Simulation summary

cubic SiC (3C, F-43m) with 3.12% of the silicon atoms replaced by cadmium (1.5×10²¹ cm⁻³), periodic array of neutral dopants, at the undoped r2SCAN lattice, site symmetry -43m / r2SCAN (remark: not checked against measurements) / mean nearest-neighbor distance of Cd 2.156 Å / displacement of Cd from the lattice site 0.00 Å / magnetic moment per dopant 2 μB / mean nearest-neighbor distance of the replaced atom in the undoped host 1.887 Å